When Tl₃Mg₂F₇ (I4/mmm) is calculated with DFT (r2SCAN), the calculated VBM–CBM gap is 3.80 eV.